| Crystal | Space group | System | Functional | Result |
|---|---|---|---|---|
| Au4Cu | I4/mmm | - | r2SCAN+D4 | formation energy from the elements 0.0 eV/atom |
| CaRh2Al2 | P4/nmm | neutral Rh vacancy (5-fold site), 30-atom cell, from the pure elements | r2SCAN meta-GGA | energy of formation 2.2 eV |